SiO2 (amorphous, dried, strained exposed Si, 1.4 free OH/nm²), (tert-butyl)phosphine adsorbed, 1.45 nm² cell by r2SCAN+rVV10 (remark: one patch of a glass that a learned potential made; the slab has a lower form) -> shortest phosphorus–silicon distance, from the molecule to the surface 2.32 Å, sum of the Bader net atomic charges over the adsorbed molecule 0.13 e